Computed values

- CCHC* → CHC* + C* on C/Rh(111) (C precoverage = 4.0 nm⁻²), simulation cell of 1.01 nm² in the surface plane: optB88-vdW//rev-vdW-DF2 (remark: not checked against measurements; the layer rearranges into a higher form than its reference, and a lower one may exist) reaction energy relative to isolated adsorbed species, without coadsorbate interactions 0.60 eV